Calculated properties

With r2SCAN+D4, we obtain for Th2CH2 (P-3m1) a lowest plasma frequency of any direction of 3.44 eV, a highest plasma frequency of any direction of 3.81 eV, a plasma frequency along a of 3.44 eV, a plasma frequency along b of 3.44 eV, a plasma frequency along c of 3.81 eV and a root-mean-square Fermi velocity of 5.88 10⁵ m/s.